First-principles data

K$_{2}$AcNb$_{3}$O$_{9}$ (space group #123); DFT-r2SCAN; r2SCAN square-wire resistivity ρ (w = 8 nm, T = 300 K): 38.4 μΩ·cm
AuCl (gold(I) chloride) (space group #67); DFT-HSE06; theoretical direct gap E$_{g}$^dir: 2.81 eV
BaIn$_{3}$Sn (space group #107); DFT-r2SCAN; density ρ: 6.40 g/cm^3; energy relative to competing phases: 16 meV atom⁻¹; E$_{coh}$: 2.97 eV per atom; total DOS at the Fermi energy: 0.26 per eV per atom
Ca$_{2}$AgO$_{3}$ (space group #71); r2SCAN+rVV10; net spin moment: 0.00 μB/atom
MoRuP2 (space group P63/mmc); DFT-r2SCAN; volume: 14.3 Å³ per atom
AlBr$_{2}$F (space group #36); DFT-r2SCAN; ω$_{max}$(Γ) without LO-TO splitting: 661 1/cm; Raman shift of the strongest line from 120 to 400 cm⁻¹: 195 1/cm; Raman efficiency of the most intense line between 120 and 400 cm⁻¹: 45.7 10⁻⁹ per cm and steradian; total Raman scattering efficiency in the 120–400 cm⁻¹ range (excluding LO modes): 85.7 10⁻⁹ per cm and steradian; area of the most intense Raman band in the 120–400 cm⁻¹ range as a percentage of the full-spectrum area: 29 %
LiPSe$_{2}$ (space group #7); DFT-r2SCAN; highest hole effective mass in any crystal direction: 15.69 mₑ; vertical energy spacing from the valence band edge to the next band below: 0.27 eV; minimum CB to CB+1 separation ΔE$_{min}$ around the CBM: 0.04 eV; smallest energy separation to the next band among states near the valence band maximum: 0.19 eV; average effective mass of the heavier carrier: 0.73 mₑ
NaO$_{2}$H (space group #8); HSE06, of the electrons alone, at long wavelengths; Δn: 0.203; refractive index: 1.502